Simulation summary

With transition-state theory on RPBE with r2SCAN+rVV10's prefactor, we obtain for an isolated Ir adatom at the B-type step (triangular microfacet) on Cu(111) (remark: the same calculation in r2SCAN+rVV10 missed its lab check on barriers; the adatom is metastable, as it's lower once it enters or rearranges the surface; the prefactor is assumed, and may be tenfold off; only a scale, as the barrier is under 3 kT) a step-edge exchange rate per path for adatom descent at 25 °C of 2e+11 s⁻¹, a step-edge exchange rate per path for adatom descent at 100 °C of 3.2e+11 s⁻¹, a step-edge exchange rate per path for adatom descent at 250 °C of 5.3e+11 s⁻¹ and a step-edge exchange rate per path for adatom descent at 400 °C of 7.1e+11 s⁻¹.